| compound | system | theory | remark | E_c (intrinsic, max. path slope, forward) [MV/cm] | intrinsic coercive field for backward switching, from the steepest slope of the energy path [MV/cm] |
|---|---|---|---|---|---|
| wurtzite AlN doped with 33.3% Y on the cation sites | biaxially strained (+1%) (0001) film, single Al32Y16N48 SQS, coherent polarization reversal through the layered hexagonal phase | r2SCAN | the same calculation in r2SCAN+rVV10 missed its lab check; real films switch at far lower fields | 26.9 | 27.3 |
| wurtzite-type AlN with indium substituted on 8.33% and gadolinium on 8.33% of the cation sites | 0 GPa, one Al40In4Gd4N48 quasirandom supercell, spatially uniform +P to −P switching through P6_3/mmc | r2SCAN | the same calculation in r2SCAN+rVV10 missed its lab check; real films switch at far lower fields | 33.2 | 32.4 |